Relaxed structures from a DFT study of P(CH3)2 adsorbed on Al/Cu-terminated θ-CuAl2(101)

They can include metastable forms and reference structures, such as a clean host or a free molecule. Learned potentials proposed many of the starting structures, and made any amorphous part.

A slab (Al48C2Cu24H6P), relaxed in rev-vdW-DF2 with the first 30 atoms held:
81
Lattice="12.0884 0 0 -3.0221 11.6434 0 0 0 22.5" pbc="T T F"
Al 3.979 2.763 6
Al 10.023 2.763 6
Al 0.957 6.644 6
Al 7.001 6.644 6
Al -2.065 10.525 6
Al 3.979 10.525 6
Cu 0 1.254 6.348
Cu 6.044 1.254 6.348
Cu 3.022 5.135 6.348
Cu 9.066 5.135 6.348
Cu 0 9.016 6.348
Cu 6.044 9.016 6.348
Al 0.957 3.626 6.696
Al 7.001 3.626 6.696
Al 3.979 7.507 6.696
Al 10.023 7.507 6.696
Al 0.957 11.388 6.696
Al 7.001 11.388 6.696
Al 2.065 1.235 7.896
Al 8.11 1.235 7.896
Al -0.957 5.116 7.896
Al 5.088 5.116 7.896
Al 2.065 8.997 7.896
Al 8.11 8.997 7.896
Cu 3.022 3.607 8.244
Cu 9.066 3.607 8.244
Cu 0 7.488 8.244
Cu 6.044 7.488 8.244
Cu 3.022 11.369 8.244
Cu 9.066 11.369 8.244
Al 5.081 2.075 8.587
Al 11.136 2.093 8.592
Al 2.023 5.955 8.586
Al 8.097 5.955 8.607
Al 5.065 9.838 8.593
Al -0.963 9.855 8.597
Al 3.984 7.436 9.749
Al 10.003 7.485 9.703
Al 7.003 11.341 9.746
Al 0.977 3.556 9.816
Al 7.016 3.559 9.764
Al 0.987 11.313 9.761
Cu 3.029 2.012 10.129
Cu 9.059 2.053 10.145
Cu 6.038 5.923 10.145
Cu 3.004 9.79 10.142
Cu 9.04 9.82 10.117
Cu -0.043 5.925 10.191
Al 1.01 0.454 10.473
Al 6.999 0.492 10.502
Al 4.03 4.336 10.497
Al 10.071 4.376 10.549
Al 0.942 8.238 10.529
Al 6.964 8.296 10.485
Al 2.081 5.866 11.536
Al 11.122 1.938 11.595
Al 8.087 5.924 11.646
Al 5.037 1.985 11.656
Al -1.055 9.726 11.713
Al 5.019 9.773 11.673
Cu 3.075 0.356 12.029
Cu 9.071 0.441 12.027
Cu 6.087 4.312 12.038
Cu 3.053 8.169 12.032
Cu 8.962 8.269 12.005
Cu 0.137 4.205 12.118
Al 7.682 2.491 12.34
Al 4.711 6.4 12.338
Al -1.31 6.762 12.254
Al 7.695 10.342 12.345
Al 1.719 2.377 12.366
Al 1.669 10.224 12.358
P -0.517 5.34 13.95
H 9.461 4.239 14.448
H 1.47 6.635 14.528
C 10.278 4.648 15.059
C 0.713 6.081 15.101
H 10.707 3.834 15.662
H 1.215 5.283 15.668
H 9.874 5.424 15.725
H 0.218 6.771 15.801

A slab (Al48C2Cu24H6P), relaxed in rev-vdW-DF2 with the first 30 atoms held:
81
Lattice="12.0884 0 0 -3.0221 11.6434 0 0 0 22.5" pbc="T T F"
Al 3.979 2.763 6
Al 10.023 2.763 6
Al 0.957 6.644 6
Al 7.001 6.644 6
Al -2.065 10.525 6
Al 3.979 10.525 6
Cu 0 1.254 6.348
Cu 6.044 1.254 6.348
Cu 3.022 5.135 6.348
Cu 9.066 5.135 6.348
Cu 0 9.016 6.348
Cu 6.044 9.016 6.348
Al 0.957 3.626 6.696
Al 7.001 3.626 6.696
Al 3.979 7.507 6.696
Al 10.023 7.507 6.696
Al 0.957 11.388 6.696
Al 7.001 11.388 6.696
Al 2.065 1.235 7.896
Al 8.11 1.235 7.896
Al -0.957 5.116 7.896
Al 5.088 5.116 7.896
Al 2.065 8.997 7.896
Al 8.11 8.997 7.896
Cu 3.022 3.607 8.244
Cu 9.066 3.607 8.244
Cu 0 7.488 8.244
Cu 6.044 7.488 8.244
Cu 3.022 11.369 8.244
Cu 9.066 11.369 8.244
Al 5.056 2.075 8.575
Al 11.111 2.085 8.567
Al 8.082 5.948 8.571
Al 2.049 5.97 8.587
Al -0.982 9.838 8.591
Al 5.097 9.871 8.587
Al 0.971 3.568 9.745
Al 6.985 3.571 9.718
Al 10.046 7.418 9.72
Al 3.995 7.448 9.758
Al 0.96 11.325 9.751
Al 7.025 11.354 9.819
Cu 3.014 2.036 10.142
Cu -0.003 5.917 10.135
Cu 6.02 5.902 10.146
Cu 2.995 9.808 10.13
Cu 9.041 2.05 10.151
Cu 9.057 9.791 10.168
Al 0.979 0.469 10.517
Al 7.013 0.515 10.515
Al 3.964 4.379 10.503
Al 10.033 4.385 10.486
Al 7.065 8.139 10.465
Al 0.966 8.251 10.502
Al 11.14 2.058 11.52
Al 5.045 9.747 11.508
Al 5.046 2.002 11.649
Al 8.055 5.798 11.681
Al 2.011 5.89 11.662
Al -0.996 9.735 11.653
Cu 3.046 0.415 12.03
Cu 0.048 4.305 12.027
Cu 6.005 4.317 12.043
Cu 9.15 8.066 11.974
Cu 3.049 8.196 12.024
Cu 9.062 0.556 12.101
Al 1.697 2.529 12.318
Al 7.73 2.66 12.297
Al 7.684 10.009 12.254
Al 1.658 10.266 12.337
Al -1.323 6.338 12.362
Al 4.657 6.388 12.352
P 6.891 11.369 13.989
H -0.127 0.972 14.44
H 5.007 9.963 14.639
C 11.154 0.56 15.061
C 5.755 10.554 15.184
H 10.675 1.385 15.61
H 5.234 11.326 15.771
H 8.559 11.485 15.777
H 6.315 9.894 15.862

A slab (Al48C2Cu24H6P), relaxed in rev-vdW-DF2 with the first 30 atoms held:
81
Lattice="12.0884 0 0 -3.0221 11.6434 0 0 0 22.5" pbc="T T F"
Al 3.979 2.763 6
Al 10.023 2.763 6
Al 0.957 6.644 6
Al 7.001 6.644 6
Al -2.065 10.525 6
Al 3.979 10.525 6
Cu 0 1.254 6.348
Cu 6.044 1.254 6.348
Cu 3.022 5.135 6.348
Cu 9.066 5.135 6.348
Cu 0 9.016 6.348
Cu 6.044 9.016 6.348
Al 0.957 3.626 6.696
Al 7.001 3.626 6.696
Al 3.979 7.507 6.696
Al 10.023 7.507 6.696
Al 0.957 11.388 6.696
Al 7.001 11.388 6.696
Al 2.065 1.235 7.896
Al 8.11 1.235 7.896
Al -0.957 5.116 7.896
Al 5.088 5.116 7.896
Al 2.065 8.997 7.896
Al 8.11 8.997 7.896
Cu 3.022 3.607 8.244
Cu 9.066 3.607 8.244
Cu 0 7.488 8.244
Cu 6.044 7.488 8.244
Cu 3.022 11.369 8.244
Cu 9.066 11.369 8.244
Al 5.066 2.082 8.589
Al 11.093 2.068 8.574
Al 2.038 5.964 8.585
Al 8.095 5.958 8.636
Al -0.965 9.847 8.592
Al 5.062 9.836 8.585
Al 0.972 3.55 9.675
Al 10.043 7.482 9.739
Al 0.969 11.338 9.741
Al 6.995 11.331 9.743
Al 6.993 3.565 9.763
Al 3.982 7.442 9.753
Cu 3.01 2.049 10.144
Cu 9.025 2.038 10.141
Cu 2.997 9.793 10.13
Cu 9.043 9.813 10.125
Cu 0.005 5.918 10.19
Cu 5.995 5.918 10.159
Al 0.985 0.472 10.483
Al 6.984 0.488 10.504
Al 9.977 4.391 10.516
Al 0.982 8.194 10.549
Al 6.997 8.271 10.491
Al 3.86 4.429 10.579
Al 11.057 1.888 11.623
Al 5.032 2.005 11.634
Al 5.043 9.762 11.645
Al 8.043 5.926 11.71
Al -1.01 9.742 11.653
Cu -0.036 4.14 11.866
Cu 3.04 0.407 12.021
Cu 9.043 0.416 12.033
Cu 6.046 4.314 12.037
Al 1.911 5.907 12.027
Cu 3.062 8.213 12.033
Cu 9.038 8.233 12.013
Al 1.677 2.489 12.312
Al 7.681 2.513 12.342
Al -1.306 6.578 12.285
Al 1.701 10.32 12.297
Al 7.72 10.329 12.337
Al 4.675 6.415 12.353
P 0.403 6.275 13.974
H 0.908 8.601 14.527
H -0.28 4.016 14.658
C 0.66 7.706 15.113
C 0.009 4.934 15.185
H -0.252 7.895 15.697
H 0.899 4.725 15.798
H -0.815 5.253 15.839
H 1.496 7.485 15.794

A slab (Al48C2Cu24H6P), relaxed in rev-vdW-DF2 with the first 30 atoms held:
81
Lattice="12.0884 0 0 -3.0221 11.6434 0 0 0 22.5" pbc="T T F"
Al 3.979 2.763 6
Al 10.023 2.763 6
Al 0.957 6.644 6
Al 7.001 6.644 6
Al -2.065 10.525 6
Al 3.979 10.525 6
Cu 0 1.254 6.348
Cu 6.044 1.254 6.348
Cu 3.022 5.135 6.348
Cu 9.066 5.135 6.348
Cu 0 9.016 6.348
Cu 6.044 9.016 6.348
Al 0.957 3.626 6.696
Al 7.001 3.626 6.696
Al 3.979 7.507 6.696
Al 10.023 7.507 6.696
Al 0.957 11.388 6.696
Al 7.001 11.388 6.696
Al 2.065 1.235 7.896
Al 8.11 1.235 7.896
Al -0.957 5.116 7.896
Al 5.088 5.116 7.896
Al 2.065 8.997 7.896
Al 8.11 8.997 7.896
Cu 3.022 3.607 8.244
Cu 9.066 3.607 8.244
Cu 0 7.488 8.244
Cu 6.044 7.488 8.244
Cu 3.022 11.369 8.244
Cu 9.066 11.369 8.244
Al 5.096 2.094 8.632
Al 11.087 2.075 8.59
Al 2.045 5.966 8.584
Al 8.095 5.969 8.574
Al -0.981 9.843 8.589
Al 5.059 9.838 8.576
Al 0.954 3.559 9.737
Al 3.991 7.45 9.748
Al 10.022 7.466 9.722
Al 7.005 11.317 9.736
Al 7.043 3.606 9.786
Al 0.958 11.329 9.752
Cu 2.989 2.036 10.144
Cu -0.033 5.918 10.118
Cu 2.991 9.794 10.143
Cu 9.039 9.794 10.149
Cu 9.033 2.059 10.177
Cu 6.068 5.935 10.185
Al 7.015 0.439 10.48
Al 0.95 0.48 10.503
Al 3.871 4.426 10.458
Al 9.933 4.444 10.542
Al 7.021 8.228 10.53
Al 0.937 8.273 10.492
Al 11.077 1.987 11.616
Al 5.035 9.722 11.636
Al 4.984 1.942 11.666
Al 1.966 5.922 11.67
Al -1.019 9.751 11.664
Cu 5.842 4.259 11.933
Al 8.027 5.893 11.924
Cu 3.001 0.412 12.035
Cu 9.076 0.383 11.996
Cu -0.002 4.31 11.995
Cu 3 8.204 12.031
Cu 9.077 8.19 12.048
Al 7.621 2.423 12.28
Al 1.625 2.505 12.332
Al 4.651 6.442 12.303
Al -1.263 6.519 12.264
Al 1.65 10.3 12.341
Al 7.696 10.269 12.339
P 7.946 4.267 13.806
H 10.372 4.053 14.137
H 5.678 4.226 14.747
C 9.504 4.159 14.802
C 6.689 4.298 15.165
H 9.622 5.074 15.403
H 9.446 3.282 15.464
H 6.779 5.245 15.719
H 6.862 3.456 15.852
